Simulation summary

With GGA-PBEsol, we obtain for wurtzite AlN doped with 16.7% In on the cation sites (σ = 0, single SQS configuration, Al40In8N48) (remark: the same calculation in r2SCAN+rVV10 missed its lab check) a square of the thickness-mode electromechanical coupling factor k_t of 5.9 %.

Calculations on the wurtzite polymorph of Al0.75Sc0.25N with P substituting for 4.17 of every 100 anions (σ = 0, single SQS configuration, Al36Sc12P2N46) with GGA-PBEsol (remark: the same calculation in r2SCAN+rVV10 missed its lab check) yield a square of the thickness-mode electromechanical coupling factor k_t of 13.9 %.